Calculated properties

We ran r2SCAN on TiTa(PO<sub>4</sub>)<sub>3</sub> in R3c and found that its electron density of states mass is 13 m_e, its effective density of conduction states at 300 K is 1.2e+21 per cm³, its distance to the next conduction band is 0.00 eV, its hole mass is 5.1 m_e, its hole density of states mass is 5.1 m_e and its effective density of valence states at 300 K is 2.9e+20 per cm³.
When Zn<sub>2</sub>TiON<sub>2</sub> in Cmc2<sub>1</sub> is calculated with r2SCAN, the electron density of states mass is 1.5 m_e, the effective density of conduction states at 300 K is 4.5e+19 per cm³, the distance to the next conduction band is 0.34 eV, the hole mass is 1.7 m_e, the hole density of states mass is 3.0 m_e and the effective density of valence states at 300 K is 1.3e+20 per cm³.
We ran r2SCAN on F6 K5 Rb1 in C2/m, no. 12 and found that its electron density of states mass is 0.53 m_e, its effective density of conduction states at 300 K is 9.8e+18 per cm³, its distance to the next conduction band is 2.49 eV, its hole mass is 12 m_e, its hole density of states mass is 36 m_e and its effective density of valence states at 300 K is 5.3e+21 per cm³.
We ran r²SCAN+rVV10 on Ca<sub>2</sub>TeS in R-3m and found that its electron density of states mass is 1.0 m_e, its effective density of conduction states at 300 K is 2.6e+19 per cm³, its distance to the next conduction band is 2.29 eV, its hole mass is 0.64 m_e, its hole density of states mass is 1.0 m_e and its effective density of valence states at 300 K is 2.7e+19 per cm³.
We ran r²SCAN+U on Na<sub>2</sub>Fe(AsO<sub>4</sub>)(CO<sub>3</sub>) in P2<sub>1</sub>/m and found that its electron density of states mass is 12 m_e, its effective density of conduction states at 300 K is 1.1e+21 per cm³, its distance to the next conduction band of its spin is 0.02 eV, its hole density of states mass is 17 m_e, its effective density of valence states at 300 K is 1.7e+21 per cm³ and its distance to the next valence band of its spin is 0.00 eV.
When MnO2 in Pbcn is calculated with r²SCAN+U, the electron density of states mass is 1.9 m_e, the effective density of conduction states at 300 K is 6.4e+19 per cm³, the distance to the next conduction band of its spin is 0.18 eV, the hole mass is 2.0 m_e, the hole density of states mass is 2.1 m_e and the effective density of valence states at 300 K is 7.4e+19 per cm³.
We ran r2SCAN on Gd(TeO<sub>3</sub>)F in P2<sub>1</sub>/m and found that its electron density of states mass is 1.4 m_e, its effective density of conduction states at 300 K is 4.2e+19 per cm³, its distance to the next conduction band of its spin is 0.94 eV, its distance to the conduction bottom of the other spin is 0.02 eV, its hole mass is 2.0 m_e and its hole density of states mass is 4.0 m_e.
We ran r²SCAN+U on MnAu2F8 in P21/c and found that its electron density of states mass is 6.5 m_e, its effective density of conduction states at 300 K is 4.2e+20 per cm³, its distance to the next conduction band of its spin is 0.00 eV, its hole mass is 33 m_e, its hole density of states mass is 14 m_e and its effective density of valence states at 300 K is 1.3e+21 per cm³.
We ran r²SCAN+rVV10 on ThTeS in Pnma and found that its electron density of states mass is 0.85 m_e, its effective density of conduction states at 300 K is 2e+19 per cm³, its distance to the next conduction band is 0.71 eV, its hole mass is 0.48 m_e, its hole density of states mass is 0.50 m_e and its effective density of valence states at 300 K is 8.9e+18 per cm³.
When TlPmGeCl6 in P-31c is calculated with r²SCAN+rVV10, the electron density of states mass is 5.6 m_e, the effective density of conduction states at 300 K is 3.3e+20 per cm³, the distance to the next conduction band is 0.00 eV, the hole mass is 1.2 m_e, the hole density of states mass is 1.1 m_e and the effective density of valence states at 300 K is 2.9e+19 per cm³.
When Ta2NiRuSn2 in I-42d is calculated with r2SCAN, the electron density of states mass is 1.2 m_e, the effective density of conduction states at 300 K is 3.1e+19 per cm³, the distance to the next conduction band is 0.00 eV, the hole mass is 0.64 m_e, the hole density of states mass is 0.59 m_e and the effective density of valence states at 300 K is 1.1e+19 per cm³.
We ran r²SCAN+rVV10 on C<sub>14</sub>H<sub>12</sub>Cl<sub>2</sub>N<sub>2</sub>O<sub>2</sub>Os in C2/c and found that its electron density of states mass is 6.6 m_e, its effective density of conduction states at 300 K is 4.3e+20 per cm³, its distance to the next conduction band is 0.03 eV, its hole density of states mass is 22 m_e, its effective density of valence states at 300 K is 2.6e+21 per cm³ and its distance to the next valence band is 0.00 eV.
We ran r²SCAN+rVV10 on Na<sub>3</sub>BaCa<sub>2</sub>BiSb<sub>2</sub> in Amm2 and found that its electron density of states mass is 0.50 m_e, its effective density of conduction states at 300 K is 9e+18 per cm³, its distance to the next conduction band is 0.26 eV, its hole mass is 0.57 m_e, its hole density of states mass is 0.85 m_e and its effective density of valence states at 300 K is 2e+19 per cm³.
We ran r2SCAN on Li3AsSe4 in Pmn21 and found that its electron density of states mass is 1.8 m_e, its effective density of conduction states at 300 K is 6.1e+19 per cm³, its distance to the next conduction band is 0.00 eV, its hole mass is 1.7 m_e, its hole density of states mass is 1.5 m_e and its effective density of valence states at 300 K is 4.8e+19 per cm³.
When SrLaAgTeS<sub>2</sub> in Cmcm is calculated with r²SCAN+rVV10, the electron density of states mass is 1.5 m_e, the effective density of conduction states at 300 K is 4.8e+19 per cm³, the distance to the next conduction band is 0.16 eV, the hole mass is 0.63 m_e, the hole density of states mass is 1.5 m_e and the effective density of valence states at 300 K is 4.5e+19 per cm³.
We ran r2SCAN on Cu<sub>10</sub>MgO<sub>2</sub>(PO<sub>4</sub>)<sub>6</sub> in P-1 and found that its electron density of states mass is 17 m_e, its effective density of conduction states at 300 K is 1.7e+21 per cm³, its distance to the next conduction band of its spin is 0.00 eV, its hole mass is 38 m_e, its hole density of states mass is 15 m_e and its effective density of valence states at 300 K is 1.4e+21 per cm³.
When C<sub>28</sub>H<sub>20</sub>N<sub>2</sub> in P-1 is calculated with r²SCAN+rVV10, the electron density of states mass is 3.8 m_e, the effective density of conduction states at 300 K is 1.9e+20 per cm³, the distance to the next conduction band is 0.68 eV, the hole mass is 7.3 m_e, the hole density of states mass is 9.0 m_e and the effective density of valence states at 300 K is 6.7e+20 per cm³.
When LiBaAlP<sub>2</sub> in C2/m is calculated with r2SCAN, the electron density of states mass is 0.78 m_e, the effective density of conduction states at 300 K is 1.7e+19 per cm³, the distance to the next conduction band is 0.89 eV, the hole mass is 0.67 m_e, the hole density of states mass is 1.6 m_e and the effective density of valence states at 300 K is 5.2e+19 per cm³.
We ran r²SCAN+rVV10 on K4IBr3 in Pm-3m and found that its electron density of states mass is 0.37 m_e, its effective density of conduction states at 300 K is 5.7e+18 per cm³, its distance to the next conduction band is 0.98 eV, its hole mass is 2.7 m_e, its hole density of states mass is 4.8 m_e and its effective density of valence states at 300 K is 2.7e+20 per cm³.
When Bi2 Na2 S6 U1 in C2/m, no. 12 is calculated with r²SCAN+rVV10, the electron density of states mass is 7.5 m_e, the effective density of conduction states at 300 K is 5.1e+20 per cm³, the distance to the next conduction band of its spin is 0.00 eV, the hole mass is 10 m_e, the hole density of states mass is 7.0 m_e and the effective density of valence states at 300 K is 4.6e+20 per cm³.
We ran r²SCAN+U on Ca2 Co1 O6 W1 in C2/m, no. 12 and found that its electron density of states mass is 3.8 m_e, its effective density of conduction states at 300 K is 1.9e+20 per cm³, its distance to the next conduction band of its spin is 0.30 eV, its hole mass is 4.4 m_e, its hole density of states mass is 5.8 m_e and its effective density of valence states at 300 K is 3.5e+20 per cm³.
When Tutton salt Rb<sub>2</sub>Mn(SO<sub>4</sub>)<sub>2</sub>·6H<sub>2</sub>O is calculated with r²SCAN+U, the electron density of states mass is 0.33 m_e, the effective density of conduction states at 300 K is 4.7e+18 per cm³, the distance to the next conduction band of its spin is 0.84 eV, the distance to the conduction bottom of the other spin is 0.13 eV, the hole density of states mass is 11 m_e and the effective density of valence states at 300 K is 9.8e+20 per cm³.
When Cs<sub>3</sub>Pm<sub>2</sub>BiSe<sub>6</sub> in C2/m is calculated with r²SCAN+rVV10, the electron density of states mass is 1.3 m_e, the effective density of conduction states at 300 K is 3.7e+19 per cm³, the distance to the next conduction band is 0.35 eV, the hole mass is 1.5 m_e, the hole density of states mass is 5.2 m_e and the effective density of valence states at 300 K is 3e+20 per cm³.
We ran r²SCAN+rVV10 on CsAg<sub>5</sub>Te<sub>3</sub> in P4<sub>2</sub>/mnm and found that its electron density of states mass is 0.24 m_e, its effective density of conduction states at 300 K is 3e+18 per cm³, its distance to the next conduction band is 0.73 eV, its hole mass is 0.50 m_e, its hole density of states mass is 1.2 m_e and its effective density of valence states at 300 K is 3.2e+19 per cm³.
When TlPbI<sub>2</sub>Cl in Cmcm is calculated with r²SCAN+rVV10, the electron density of states mass is 0.76 m_e, the effective density of conduction states at 300 K is 1.7e+19 per cm³, the distance to the next conduction band is 0.02 eV, the hole mass is 0.75 m_e, the hole density of states mass is 0.89 m_e and the effective density of valence states at 300 K is 2.1e+19 per cm³.
When BaNp<sub>2</sub>F<sub>8</sub> in C2/m is calculated with r2SCAN, the electron density of states mass is 36 m_e, the effective density of conduction states at 300 K is 5.4e+21 per cm³, the distance to the next conduction band of its spin is 0.00 eV, the hole density of states mass is 48 m_e, the effective density of valence states at 300 K is 8.4e+21 per cm³ and the distance to the next valence band of its spin is 0.00 eV.
We ran r²SCAN+rVV10 on C<sub>7</sub>H<sub>20</sub>ClO<sub>2</sub>PSi<sub>2</sub> in P-1 and found that its electron density of states mass is 0.73 m_e, its effective density of conduction states at 300 K is 1.6e+19 per cm³, its distance to the next conduction band is 0.21 eV, its hole mass is 7.0 m_e, its hole density of states mass is 9.4 m_e and its effective density of valence states at 300 K is 7.2e+20 per cm³.
We ran r²SCAN+U on CoAm<sub>2</sub>(SO<sub>4</sub>)<sub>2</sub>(TeO<sub>3</sub>)<sub>2</sub> in P-1 and found that its electron density of states mass is 11 m_e, its effective density of conduction states at 300 K is 8.6e+20 per cm³, its distance to the next conduction band of its spin is 0.00 eV, its distance to the conduction bottom of the other spin is 2.38 eV, its hole density of states mass is 15 m_e and its effective density of valence states at 300 K is 1.5e+21 per cm³.
When Cs3FeCl5 in I4/mcm is calculated with r²SCAN+U+rVV10, the electron density of states mass is 12 m_e, the effective density of conduction states at 300 K is 1.1e+21 per cm³, the distance to the next conduction band of its spin is 0.00 eV, the distance to the conduction bottom of the other spin is 1.25 eV, the hole density of states mass is 12 m_e and the effective density of valence states at 300 K is 1e+21 per cm³.
When Rb2CuRhF6 in Fm-3m is calculated with r2SCAN, the electron density of states mass is 3.0 m_e, the effective density of conduction states at 300 K is 1.3e+20 per cm³, the distance to the next conduction band is 1.00 eV, the hole mass is 1.4 m_e, the hole density of states mass is 14 m_e and the effective density of valence states at 300 K is 1.4e+21 per cm³.
When Tl<sub>2</sub>IBr<sub>3</sub> in Ibam is calculated with r²SCAN+rVV10, the electron density of states mass is 3.8 m_e, the effective density of conduction states at 300 K is 1.9e+20 per cm³, the distance to the next conduction band is 0.00 eV, the hole mass is 1.1 m_e, the hole density of states mass is 1.0 m_e and the effective density of valence states at 300 K is 2.6e+19 per cm³.
We ran HSE06 with spin–orbit coupling on cubic TiS<sub>2</sub> and found that its electron density of states mass is 0.43 m_e, its effective density of conduction states at 300 K is 7e+18 per cm³, its hole mass is 0.42 m_e, its hole density of states mass is 0.54 m_e and its effective density of valence states at 300 K is 1e+19 per cm³.